Simulation summary

crystal	symmetry	case	functional	adsorption energy of NH3 on a metal or metalloid ion [eV]
NaCaAsO4	Pnma, No. 62	(100) surface plane, on: cation	r2SCAN meta-GGA	-1.10